Simulation summary

crystal	space group	system	method	result
Lu3GaO6	R-3	temperature: 300, mass of: Lu, mass: 30.7	Boltzmann equation in r²SCAN, with Lu's mass set to 30.7	off-diagonal share of the phonon thermal conductivity at 300 K from r2SCAN Boltzmann transport with one atomic species assigned a different mass 7.62 %; four-phonon scattering fraction for heat-carrying modes at 300 K from the Boltzmann transport equation with r2SCAN and an altered atomic mass for one element 3.0 %; phonon mean free path at 50% cumulative lattice thermal conductivity at 300 K (BTE, r2SCAN, one element's mass changed) 59.0 nm; a-axis lattice thermal conductivity κ_lat at 300 K with mass substitution on one element (r2SCAN, phonon BTE) 11.10 W/m·K; b-axis lattice thermal conductivity at 300 K (BTE, r2SCAN) with the atomic mass of one element changed 11.10 W/m·K; c-axis lattice thermal conductivity at 300 K from the Boltzmann transport equation in r2SCAN with the atomic mass of one element altered 10.44 W/m·K
Cs2Ca2Be3F12	P213	-	r2SCAN meta-GGA	r2SCAN high-frequency relative permittivity 1.99